DFT results

cubic vacancy-ordered double perovskite Rb₂SnI₆ | HSEsol | calculated smallest direct gap 0.79 eV | mass per unit volume 4.58 g/cc | energy relative to competing phases 8 meV per atom
PbSO3 (P21/m) | DFT-HSE06 | calculated smallest direct gap 4.36 eV | mass per unit volume 6.36 g/cc | energy relative to competing phases 120 meV per atom [observed: density = 6.44 g/cm³ (scotlandite, monoclinic, calculated from X-ray cell)]
cubic Cs₂PtAt₆ (Fm3̄m) | DFT-HSE06 | calculated smallest direct gap 0.48 eV
trigonal Nb₂VO₄ (P3̄m1) | DFT-HSE06 | calculated smallest direct gap 0.81 eV